Simulation summary

HSE06 predicts that H on O's site in α-Ga2O3 in R-3c (charge +1) has an on-site force constant of H (softest direction) of 2.6 eV/Å², an on-site force constant of H (intermediate direction) of 3.6 eV/Å² and an on-site force constant of H (stiffest direction) of 5.0 eV/Å².